Q: What does r2SCAN give for ordered NiCuGa0.25Al1.75 (P4/mmm, tetragonal)?
A: The calculated band gap is 0.0 eV.

Q: What does r2SCAN give for Cs3W2Si2N8 (I-42d, tetragonal)?
A: The mass per unit volume is 5.54 g/cc, the E_hull (compound itself excluded from the hull) is 73 meV atom⁻¹, the E_coh is 5.17 eV atom⁻¹ and the density of states at the Fermi level is 0.37 per eV per atom.

Q: What does r2SCAN give for the Li3Hf2ZrIr3Si3(11-20) surface (P3m1, trigonal)?
A: The work function φ is 3.2 eV.

Task: estimate the G0W0 with spin-orbit coupling result for LiScHf4Zr15O39 (P1).
Answer: calculated band gap 2.7 eV

Task: estimate the r2SCAN result for barium tetragermanate (BaGe4O9) (C2, monoclinic).
Answer: shear modulus μ 43 GPa and E-modulus 116 GPa

Q: What does HSE06 give for Li2MoO4 (R-3)?
A: The calculated band gap is 6.1 eV.

Task: estimate the r2SCAN result for YPd4AgHg (Cmmm, orthorhombic).
Answer: mass per unit volume 11.28 g/cc, E_hull (compound itself excluded from the hull) 20 meV atom⁻¹, E_coh 3.96 eV atom⁻¹ and density of states at the Fermi level 0.29 per eV per atom

Q: What does HSE06+D3 give for AgI (P4/nmm)?
A: The magnetization M is 0.0 μ_B/atom.

Task: estimate the HSE06+D3 result for LiBC (P63/mmc).
Answer: volume 7 Å3/atom

Q: What does r2SCAN give for Ta2Co3Rh3 (Im-3m, cubic)?
A: The site magnetic moment (max.) is 1.41 Bohr magnetons, the net magnetization is 0.36 T, the unsigned degree of spin polarisation at E_F is 46 % and the ferromagnetic stabilization energy relative to the lowest competing magnetic order is 6 meV per magnetic atom.

Q: What does r2SCAN+rVV10 give for CdGe3Se4 (R3m, rhombohedral)?
A: The ΔH_f is 0.1 eV atom⁻¹.

Task: estimate the r2SCAN result for Sc2CO (P-6m2).
Answer: ΔH_f -2.0 eV atom⁻¹

Q: What does the study of a defect (r2SCAN, along one configuration coordinate) give for an arsenic dopant on a selenium site (As_Se) in KScSe2 (R-3m, rhombohedral)?
A: The room-temperature linewidth of the acceptor emission band is 0.38 eV and the Huang-Rhys factor of the defect is 17.8.

Q: What does r2SCAN give for La4Ga6O15 (Ima2, orthorhombic)?
A: The calculated band gap is 3.7 eV.

Q: What does r2SCAN give for Zr19C16As4 (C2/m, monoclinic)?
A: The ΔH_f is -1.0 eV atom⁻¹.

Q: What does HSE06 give for Ge7Si (P-43m)?
A: The calculated band gap is 0.8 eV.